Computed values

compound  system  method  remark  ΔE$_{seg}$ from a substitutional site in bulk CuAl$_2$ (negative = attractive) [eV]
substitutional Ti on the Al sublattice at the (211) twin boundary in θ-CuAl$_2$  on the Al site under the strongest compression, 1 solute/0.74 nm²  r2SCAN meta-GGA  not checked against measurements  0.19